- a-In-Zn-O (cation ratio In:Zn = 1:3), Zn atom (bonded to 5 O at 2.01 to 2.20 Å), quenched, defect-free, sample ID 3: r2SCAN with semicore states (remark: such values missed their lab check; a learned potential made the glass) quadrupole coupling C_Q of ⁶⁷Zn 13.1 MHz
- amorphous InGaZnO4 quenched at 3 K/ps, Ga atom (with a share of the trapped electrons; neighbours O at 1.89, 1.91 and 1.95 Å; nearest metal Ga at 2.57 Å; 1.49 Å from the defect) at an O vacancy (charge 0; the missing O was bonded to 1 In and 2 Ga; nearest metals Ga at 1.5 Å, Ga at 1.7 Å, In at 2.4 Å, In at 3.2 Å and Ga at 3.6 Å): HSE06 on r2SCAN geometries (remark: such values missed their lab check; a learned potential made the glass; the sign means little, as η is near 1) quadrupole coupling C_Q of ⁷¹Ga -17.4 MHz, field-gradient asymmetry η 0.93
- reaction SnH2(NH2)2⁺(g) → SnH2(NH2)(g) + NH2⁺(g): ωB97M-V//ωB97X-D3(BJ) (remark: not checked against measurements) dissociation energy at 0 K 5.71 eV
- Si2H6 adsorbed on bare C54-TiSi2(001), coverage 0.64 per nm², intact: r2SCAN+rVV10 (remark: partly dissociated, with a bond stretched by over 18%; the thin slab distorts; the surface is metastable, as it has a lower form; at best metastable, as a reacted form is lower in r2SCAN+rVV10; some Bader basins are ill defined) net Bader charge on the adsorbate -1.05 e
- a 4-atom Cu cluster on α-cristobalite SiO2(101) with 2.4 OSiMe3 and 2.4 OH per nm², lowest form found, unreacted with the surface: HSE06+D3(BJ)//r2SCAN+rVV10 (remark: the same calculation in r2SCAN+rVV10 missed its lab check; may include a change of the surface itself; an atom lies within the surface) binding energy per atom against free atoms (positive if bound) 1.79 eV, energy to split into adsorbed clusters of 2 and 2 atoms 0.81 eV
- EI fragmentation Cr(CO)4 + e⁻ → [CO]⁺ + Cr(CO)3 + 2e⁻ (gas phase): PBE0-D3(BJ)//ωB97X-D3(BJ) (remark: the double hybrid and the other functionals disagree; a ground state's spin is unsure) thermochemical threshold energy at 0 K 15.47 eV
- gaseous CH3C(CH2)CCH2: ωB97M-V//ωB97X-D3(BJ) (remark: not checked against measurements) adiabatic ionization energy 7.20 eV
- EI fragmentation B(SH)2 + e⁻ → [SH]⁺ + B(SH) + 2e⁻ (gas phase): PBE0-D3(BJ)//ωB97X-D3(BJ) (remark: not checked against measurements) thermochemical threshold energy at 0 K 14.11 eV
- t-zirconia, substitutional Mo impurity at the Zr site: r2SCAN meta-GGA (remark: this charge state isn't settled) distance from the Mo atom to its nearest neighbour, O (charge -2) 2.05 Å, displacement of the Mo atom from the lattice site (charge -2) 0.33 Å
- polar orthorhombic (Pca21) Hf0.5Zr0.5O2 with Ce on 18.8% of the cation sites, zero stress, one Hf13Zr13Ce6O64 special quasirandom structure (SQS): HSE06 hybrid DFT (remark: not checked against measurements) calculated band gap (counting any defect levels) 3.92 eV
- the transition state for diffusion of S into the Rh(111) surface, 1.8 S atoms/nm², between its most stable site on the surface and that up to 2.15 Å deep: rev-vdW-DF2 (remark: the saddle leads to a state with a displaced host atom) largest displacement of a host atom 1.76 Å, strain energy of the host lattice 3.07 eV
- gaseous Zr(MeCp)Me(OMe), name: methoxo(methyl)(methylcyclopentadienyl)zirconium: ωB97X-D3(BJ) zero-point energy 5.112 eV
- H-containing amorphous SiBCN (8 at.% H, simulated as Si28B24N54C8H10), reaction B-C + HF → B-F + H-C of one molecule with one B-C bond, at one 1.78 Å bond picked as typical, with the attacked B bonded to 3 N and 1 C, and the leaving C to 3 B and 1 Si at angles of 81°, 94° and 122° to the bond, in the product: r2SCAN+rVV10 (remark: the glass is a bond-switching model; the molecule splits at another bond first) distance from the attacked B to the leaving C 2.86 Å, distance from the attacked B to the molecule's F 1.44 Å, distance from the molecule's F to the transferred H 3.40 Å, distance from the leaving C to the transferred H 1.08 Å
- Si(100)-(2×1) slab with one NH2 at the same end of every dimer in a row and one H at the opposite end, Al atom (bonded to 3 Cl, and to N of the surface) of intact adsorbed AlCl3, θ = 0.85 nm⁻²: r2SCAN ΔSCF on r2SCAN+rVV10 geometries (remark: not checked against measurements) core-level Al 2p3/2 binding-energy shift (relative to Al bonded to 3 Cl in gaseous AlCl3) -3.47 eV, initial-state part of the Al 2p3/2 shift (relative to Al bonded to 3 Cl in gaseous AlCl3) -1.96 eV, final-state (screening) part of the Al 2p3/2 shift (relative to Al bonded to 3 Cl in gaseous AlCl3) -1.51 eV
- bare CoSi2(111) slab whose topmost trilayer is Si–Co–Si, Cl atom (bonded to Ti, and to Si of the surface; one of 2 alike) of intact adsorbed TiCl4, θ = 0.91 nm⁻²: r2SCAN+rVV10 (remark: at best metastable, as a reacted form is lower) bond length Cl-Ti 2.47 Å, bond length Cl-Si (to the surface) 2.25 Å, height above the adsorbate-free surface's top heavy atom 2.1 Å
- tantalum disilicide (P6222), palladium on the tantalum sublattice at the (0001) stacking fault, rigid-body shift (1/6)[2-1-10]: RPBE on r2SCAN geometries (remark: not checked against measurements) segregation energy (on the site nearest the fault plane, negative if bound) 0.269 eV, segregation energy (on the lowest site near the fault, negative if bound) -0.334 eV
- non-crystalline ZrO2 confined between the (001) faces of two TiN electrodes, Zr atom (bonded to 5 O at 1.98 to 2.29 Å and 1 N at 2.26 Å; 2.3 Å into the amorphous ZrO2 from the electrode's outer plane) in a stack: r2SCAN ΔSCF (remark: atoms' shifts narrowly missed their lab check; one small model of the interface; the stack has a lower, rebuilt form; a final state screened by an electron from the metal, up to 1 eV under the poorly screened one; the oxide's binding energies are probably too high) difference of the Zr 3d binding energy from that of gaseous ZrF4 (the solid's counted from the Fermi level, and the gas's from the vacuum level) -9.45 eV
- antipolar Pbca HfO2 doped with 6.25 cat.% Ce that successively fills adjacent cation planes perpendicular to the b axis of the polar phase, no external stress, supercell composition Hf30Ce2O64: HSE06 on r2SCAN+rVV10 geometries (remark: not checked against measurements) calculated band gap (counting any defect levels) 4.14 eV
- a stack of Si2N2O on Si(001), interface 1: HSE06 hybrid DFT (remark: one small model of the interface; this method missed its lab check) valence band offset (VBM of Si less that of amorphous Si2N2O) 1.50 eV, conduction band offset (CBM of amorphous Si2N2O less that of Si) 2.38 eV
- gas-phase dissociative ionization e⁻ + GaMe2(SH) → GaMe2 + SH⁺ + 2 e⁻: ωB97M-V//ωB97X-D3(BJ) (remark: not checked against measurements) thermochemical threshold energy at 0 K 14.19 eV
- N vacancy in the vicinity of the a-Si3N4/a-Al2O3 interface, 0.2 Å from interface 2 in a-Si3N4, coordinated by 2 Al and 2 Si, EF at the a-Si3N4 VBM, chemical potential referenced to N2 molecules: r2SCAN meta-GGA (remark: one site in one model; not checked against measurements) formation energy (charge +1) 3.00 eV, formation energy (charge 0) 4.01 eV, formation energy (charge -1) 5.72 eV
- gaseous MoO2Cl(NH2)⁻, doublet, anion of: amidochlorodioxomolybdenum: ωB97X-D3(BJ) (remark: a structure keeps a stray imaginary mode) zero-point energy 0.859 eV, highest harmonic wavenumber 3684 cm-1
- Si DB (back bonds: 2 Ge, 1 O) near the HfO2/SiO2/Si0.75Ge0.25(001) interface (Si0.75Ge0.25 pseudomorphic to Si), 0.4 Å into the Si0.75Ge0.25 from interface 4, the lower (001) face of Si0.75Ge0.25 against SiO2, total charge 0, reaction: among the atoms of Si• + H2S, a step that breaks Hf-S and forms Si-S and Hf-H: r2SCAN meta-GGA (remark: one path at one site in one model; a more direct path may be much lower; not checked against measurements) energy of the transition state relative to the neutral dangling bond alone and H2S in the gas 0.01 eV
- GeO2 on Ge(001) (model 2), Ge atom (bonded to 1 H at 1.52 Å, 2 O at 1.76 to 1.77 Å and 1 Ge at 2.45 Å; 1.1 Å into the amorphous GeO2 from the interface) in a stack: HSE06 ΔSCF (remark: atoms' shifts narrowly missed their lab check; one small model of the interface; includes this model's interface dipole) core-level Ge 2p binding-energy shift (relative to the mean line inside the Ge) 0.85 eV
- the gas-phase dissociative ionization e⁻ + HCl → Cl + H⁺ + 2 e⁻: B2GP-PLYP-D3(BJ)//ωB97X-D3(BJ) (remark: not checked against measurements) thermochemical threshold energy at 0 K 17.83 eV
- zinc telluride (F-43m), P substituting for Te at the (111) coherent twin boundary, rotation twin, q = -1: r2SCAN meta-GGA (remark: not checked against measurements) segregation energy (on the site nearest the fault plane, negative if bound, from the side of the polar fault on which the guest's energy is lower) 0.032 eV, segregation energy (on the lowest site near the fault, negative if bound, from the side of the polar fault on which the guest's energy is lower) 0.001 eV
- C atom adsorbed on the Al/Ir-terminated (110) surface of IrAl: RPBE//rev-vdW-DF2 (remark: the same calculation in rev-vdW-DF2 missed its lab check) formation energy (against CH4(g) and H2(g)) 2.87 eV
- zinc-blende boron phosphide, substitutional W impurity at the B site, charge -1, defect conc. 1E20 cm-3, w/o free-carrier scattering: HSE06 (partly with r2SCAN force constants) + T-matrix and Boltzmann transport (remark: the same calculation in r2SCAN missed its lab check on dopants that give free carriers; from a small supercell, whose images affect the defect strongly) reduction of the lattice thermal conductivity at 300 K 78 %, added thermal resistivity at 300 K 6.6 m K/kW
- [Ru(C6H5N3)(H2O)5]³⁺(aq), octahedral, doublet, ligand bound by 1 ring N, protonated at ring N; ligand, in any protonation state: benzotriazole: B3LYP-D4/C-PCM with no outer waters highest harmonic wavenumber 3780 cm-1
- amorphous In-Ga-Zn oxide (In:Ga:Zn = 2:1:1), H atom (of a hydroxyl; nearest O at 0.976 and 1.93 Å; its O has In at 2.07 Å (which has 5 O), Zn at 2.15 Å (4 O)) at an O vacancy holding two H (charge +2; as one H on metal and a hydroxyl; the missing O was bonded to 2 In and 2 Zn; nearest metals Zn at 1.9 Å, In at 2.2 Å, In at 2.2 Å, Zn at 2.6 Å and Zn at 3.5 Å): LAK on r2SCAN geometries (remark: such values missed their lab check, which had only other elements; a learned potential made the glass) quadrupole coupling C_Q of ²H 0.259 MHz, field-gradient asymmetry η 0.07
- the gas-phase dissociative electron attachment e⁻ + In(EtCp)Me2 → In(EtCp)Me⁻ (rearranged) + CH3: PBE0-D3(BJ)//ωB97X-D3(BJ) (remark: not checked against measurements) thermochemical threshold energy at 0 K 0.73 eV
- non-crystalline In–Ga–Zn oxide with [In]:[Ga]:[Zn] = 5:1:6, In atom (with a share of the trapped electrons; neighbours O at 2.14, 2.17 and 2.18 Å; nearest metal In at 3.07 Å; 1.49 Å from the defect) at an O vacancy (charge 0; the missing O was bonded to 4 In; nearest metals In at 1.5 Å, In at 2.1 Å, In at 2.2 Å, In at 2.6 Å and Zn at 3.7 Å): r2SCAN meta-GGA (remark: not checked against measurements; a learned potential made the glass; with the core hole its sign may differ) initial-state In 1s binding-energy shift (relative to its element's mean in the defect-free film) 0.36 eV, initial-state In 1s binding-energy shift (relative to the same atom without the defect) 0.34 eV